First-principles data

DD-RSH-CAM with spin-orbit coupling run on Ge2As2Se5 (P-3m1) finished: computed energy band gap = 0.58 eV